Ba2Ir3O8 [C2/m, No. 12], (110)-oriented surface, 5.6-Å-thick slab / r²SCAN / calculated bandgap energy: 0.0 eV
Fe2Co2Al7 [C2/m, No. 12], (100)-oriented surface, 8.9-Å-thick slab / HSE03 / calculated bandgap energy: 0.0 eV
WRh2Cu [I4/mmm, No. 139], (100)-oriented surface, 5.8-Å-thick slab / r2SCAN+SOC / calculated bandgap energy: 0.0 eV
BaNiIrAs2 [F222, No. 22] / r²SCAN / calculated bandgap energy: 0.0 eV
KLiHgF6 [P312], (11-20) surface, 5.4 Å film / GGA-PBEsol / calculated bandgap energy: 0.7 eV
La2PdIn2 [C2/m, No. 12], (001)-oriented surface, 11.3-Å-thick slab / HSE / calculated bandgap energy: 0.0 eV
Ti2TaAl9 [C2/m, No. 12] / HSE / calculated bandgap energy: 0.0 eV
BeZnTe2 [Cm, No. 8] / BEEF-vdW / calculated bandgap energy: 1.8 eV
YLuLa6O2 [Pmma, No. 51] / r²SCAN / calculated bandgap energy: 0.0 eV
BaIrIn2 [Cmcm] / HSEsol+SOC / calculated bandgap energy: 0.0 eV
ZnGeO3 [Pnma], (100) surface, 10.1 Å film / HSE / calculated bandgap energy: 3.4 eV
ScHfTi6 [Amm2, No. 38] / GGA-PBEsol / calculated bandgap energy: 0.0 eV
PbTe [P6_3/mmc, No. 194], (11-20)-oriented surface, 9.0-Å-thick slab / HSE / calculated bandgap energy: 1.1 eV [expt.: bulk PbTe (phase not stated): band gap = 0.29 eV (298 K, direct, at L, optical absorption)]
URuB4 [Cmmm] / HISS / calculated bandgap energy: 0.0 eV
BaLa2O2 [I4/mmm], (101) surface, 4.1 Å film / vdW-DF3-opt1 / calculated bandgap energy: 0.0 eV
In2Al3P3As2 [Cm, No. 8] / HSE / calculated bandgap energy: 2.0 eV
ScCuOS [P4/nmm, No. 129], (101)-oriented surface, 9.9-Å-thick slab / r2SCAN-L (remark: doubtful: the cells may differ in a second way, such as a distortion that only some of them made, so their differences needn't come from the stated change) / calculated bandgap energy: 1.4 eV
RuFe2Al3 [P4/mmm], (110) surface, 4.1 Å film / PBEsol+SOC / calculated bandgap energy: 0.0 eV
Sr2NH [R-3m, No. 166], (10-10)-oriented surface, 5.4-Å-thick slab / GW (G0W0 from r2SCAN) / calculated bandgap energy: 0.7 eV
zinc-blende CdS [F-43m] / PBEsol0 / calculated bandgap energy: 2.7 eV [expt.: band gap = 2.4 eV (sphalerite)]
ZrTiN2 [C2/m, No. 12], (010)-oriented surface, 4.7-Å-thick slab / optB88-vdW / calculated bandgap energy: 0.0 eV
RuRh4 [R-3m, No. 166] / HSE / calculated bandgap energy: 0.0 eV
MgGaAlO4 [Imma] / HSE / calculated bandgap energy: 5.7 eV
Pt2ZnGe2 [P-3m1, No. 164], (0001)-oriented surface, 10.3-Å-thick slab / r2SCAN+SOC / calculated bandgap energy: 0.0 eV